A surface Rh atom (bonded to 9 Rh, and to Br of the adsorbate; level with the adsorbate-free surface's top heavy atom; one of 3 alike) beside adsorbed atomic Br on clean Rh(111) surface (surface coverage 1.01 nm⁻²) was studied in r²SCAN on r²SCAN+rVV10 geometries, where its ground-state Bader charge of Rh equals 0.03 e and its Bader charge on Rh in the core-hole state, including the charge of the hole equals -0.09 e.